Crystal & Symmetry & Functional & Remark & Mean electron effective mass [electron masses] \\
\hline
CdGaAlSSe3 & P1 & WC & - & 0.18 \\
Br4CaTl2 & C2/m, no. 12 & PBEsol & - & 0.51 \\
K2O6WZr & Fm-3m, no. 225 & LAK & doubtful & 0.51 \\
BiSb3Se4Te2 & Cm & rVV10 & doubtful: the gap is so narrow that the bands may be inverted & 0.16 \\
CaLaLiS3 & C2/m & PBEsol & - & 0.43 \\
Ba3La4O9 & R3, no. 146 & r2SCAN & - & 0.65 \\
Ge2MgO7Zn4 & R3m, no. 160 & PBEsol & doubtful & 0.83 \\
cesium niobate & R3m, no. 160 & PBEsol & - & 1.67 \\